First-principles data

AlScYN$_{3}$ [P3m1], neutral Al$_\text{Y}$, 24 atoms per supercell by HSE06 => computed width of the largest electronic gap close to E$_{F}$ 1.700 eV, computed energy gap between occupied and unoccupied states 1.700 eV
In2O3 [Pbcn], (010) surface, 8.4 Å film by PBE => γ$_{surf}$ 1.2 J m-2